NbPdZn2, (110) film, about 8 Å thick (on the ordered crystal's own axes); BLYP; N(E) within ~0.2 eV of EF 0.682 states/eV per atom
Mo₄S₂TeSe₅ [Pm, monoclinic]; HSE06 hybrid DFT (remark: doubtful: it includes the strain energy of another functional's geometry); ΔH_mix relative to Mo₂STe₃ (Pmn21) and Mo₂SSe₃ (Pmn21) 7.412 meV/atom